DFT results

The reaction HfCl4 → HfCl4* (between the inhibitors) at a full inhibitor layer of pinacolborane (bound by HBpin + H* → BC6H12O2* + H2; 3.3 per nm²), less one molecule per cell, on amorphous HfO2 with 6.7 OH/nm² (1.19 nm² slab cell, gas phase at 10 Pa) was studied in transition-state theory on ωB97M-V//r2SCAN+rVV10 (remark: not checked against measurements; from a constrained structure, not a true saddle; one patch of a glass that a learned potential made; the product can fall back, so it assumes a further step that takes 1 s; the top may be a constrained point on the way into the layer; with estimated vibrations), where its log10 of the net rate per site in s⁻¹, ignoring competing reactions (150 °C) equals 4.2, its log10 of the net rate per site in s⁻¹, ignoring competing reactions (250 °C) equals 4.1 and its log10 of the net rate per site in s⁻¹, ignoring competing reactions (350 °C) equals 3.0.